DFT results

PET-MAD-S 1.6 (machine-learned potential) run on Ag3BrI2 (Imm2), (010) surface, 20.2 Å film finished: surface energy = 0.09 J/m2